{"compound": "orthorhombic Co4Ni intermetallic", "space_group": "Immm", "system": "(001)-oriented surface, 12.2 Å thick", "method": "PBEsol+DMFT", "largest local d moment surviving at long times in the paramagnet [Bohr magnetons]": 1.314, "maximum instantaneous local moment of a d shell [Bohr magnetons]": 1.787, "QP mass enhancement": 2.599}
{"compound": "hexagonal CsVCl3", "system": "(11-20)-oriented surface, 10.8 Å thick", "method": "PBEsol+DMFT", "remark": "not the ground state", "largest local d moment surviving at long times in the paramagnet [Bohr magnetons]": 2.952, "maximum instantaneous local moment of a d shell [Bohr magnetons]": 3.029}
{"compound": "rhombohedral Zr2FeAl3 intermetallic", "space_group": "R-3m", "method": "PBEsol+DMFT", "largest local d moment surviving at long times in the paramagnet [Bohr magnetons]": 1.325, "maximum instantaneous local moment of a d shell [Bohr magnetons]": 2.122}
{"compound": "tetragonal As1 Ni5 Si1", "space_group": "P4/mmm", "method": "PBEsol+DMFT", "largest local d moment surviving at long times in the paramagnet [Bohr magnetons]": 0.061, "maximum instantaneous local moment of a d shell [Bohr magnetons]": 0.998}
{"compound": "tetragonal titanium tantalum niobium carbide (TiTa2NbC4)", "space_group": "P4mm", "method": "PBEsol+DMFT", "largest local d moment surviving at long times in the paramagnet [Bohr magnetons]": 0.055, "maximum instantaneous local moment of a d shell [Bohr magnetons]": 1.651, "QP mass enhancement": 1.034}
{"compound": "triclinic Cr2 Ge1 S4 Se2 V1", "space_group": "P1", "method": "PBEsol+DMFT", "largest local d moment surviving at long times in the paramagnet [Bohr magnetons]": 3.031, "maximum instantaneous local moment of a d shell [Bohr magnetons]": 3.287}
{"compound": "orthorhombic nickel titanium oxide (NiTi2O5)", "space_group": "Cmcm", "system": "(001)-oriented surface, 14.8 Å thick", "method": "PBEsol+DMFT", "largest local d moment surviving at long times in the paramagnet [Bohr magnetons]": 1.868, "maximum instantaneous local moment of a d shell [Bohr magnetons]": 1.911}
{"compound": "orthorhombic zirconium chromium nitride (Zr2CrN3)", "space_group": "Immm", "method": "PBEsol+DMFT", "largest local d moment surviving at long times in the paramagnet [Bohr magnetons]": 2.409, "maximum instantaneous local moment of a d shell [Bohr magnetons]": 2.821}
{"compound": "orthorhombic Co4Pt3Ni intermetallic", "space_group": "Immm", "system": "(010)-oriented surface, 7.5 Å thick", "method": "PBEsol+DMFT", "largest local d moment surviving at long times in the paramagnet [Bohr magnetons]": 1.656, "maximum instantaneous local moment of a d shell [Bohr magnetons]": 1.911}
{"compound": "L12 Ni3Fe", "space_group": "Pm-3m", "method": "PBEsol+DMFT", "largest local d moment surviving at long times in the paramagnet [Bohr magnetons]": 2.565, "maximum instantaneous local moment of a d shell [Bohr magnetons]": 2.775}
{"compound": "tetragonal tantalum chromium carbide (Ta3CrC4)", "space_group": "P4/mmm", "method": "PBEsol+DMFT", "largest local d moment surviving at long times in the paramagnet [Bohr magnetons]": 1.601, "maximum instantaneous local moment of a d shell [Bohr magnetons]": 2.373}
{"compound": "Hg2CuTi-type Mn2CoGe", "system": "substitutional Mg impurity at the Mn site (Mg_Mn) (next to 4 Ge and 4 Mn), 12.5% Mg-doped", "method": "PBEsol+DMFT", "largest local d moment surviving at long times in the paramagnet [Bohr magnetons]": 3.030, "maximum instantaneous local moment of a d shell [Bohr magnetons]": 3.285}